DFT results

CoC4N2H4Cl2, neutral N-on-C antisite in a sheet, 26-atom cell by HSEsol (remark: doubtful) => calculated largest energy gap near the Fermi level 1.808 eV, calculated energy of the lowest unoccupied state relative to the highest occupied state 1.808 eV
Mo3Ru in Pm-3n, Ag substituting for Ru, 1 in 8 by PBEsol => density of states N(E) averaged over approximately EF ± 0.4 eV 1.050 states/eV per atom
Pb3CdS2Se2 in R-3m, no. 166, (10-10) surface plane, 3.6 Å thick layer by HSE06 => ionization potential 4.79 eV
MgCd2S2Te in P3m1, no. 156, (11-20) surface plane, 6.4 Å thick layer by HISS+SOC => ionization potential 6.13 eV
TaMnFeSn in F-43m, no. 216, neutral Mn-site vacancy (V_Mn), 32-atom supercell by PBEsol+DMFT => maximum PM-phase persistent d-shell moment 0.322 Bohr magnetons, largest equal-time local magnetic moment of any d shell 1.865 Bohr magnetons
HfTa5C6 in P4/mmm, no. 123 by r2SCAN+SOC => density of states N(E) averaged over approximately EF ± 0.4 eV 0.282 states/eV per atom
HfZrTiNi4As2P2 in Pm, no. 6 by PBEsol => mixing energy relative to HfZrTiNi4As4 and HfZrTiNi4P4 in the Pm structure -15.88 meV/atom
Ti4FePd3 in P4/mmm, no. 123, (110) surface plane, 8.0 Å thick layer by r2SCAN => ⟨dNN⟩ 2.577 angstrom, vertical distance between the film's topmost and bottommost nuclei 6.522 angstrom, minimum distance between any two atoms 2.347 angstrom
InTiF5 in Imm2, no. 44, (010) surface plane, 8.9 Å thick layer by HSE06 => E_vac − E_CBM 4.68 eV
K2PbZrSe4 in P2/m, no. 10, neutral K antisite on the Zr site (K_Zr), relative to the pure elements, supercell of 32 atoms by BLYP (remark: doubtful: it includes the strain energy of another functional's geometry) => defect formation energy 3.39 eV
Zn2Cr3GaSe8 in R-3m, no. 166, neutral Se-site vacancy (V_Se) (next to 2 Cr, 1 Ga and 1 Zn), relative to the pure elements, supercell of 28 atoms by TM (remark: not the ground state; doubtful: it includes the strain energy of another functional's geometry) => defect formation energy 3.23 eV
cobalt distannide in I4/mcm, no. 140 by BEEF-vdW => ΔEf -0.02 eV/atom